We ran HSE06 on interstitial chromium complexed with a substitutional carbon atom in diamond cubic elemental silicon (Fd-3m) and found that its (0/+) charge transition level above the VBM is 0.60 eV and its (0/+) charge transition level below the CBM is 0.54 eV.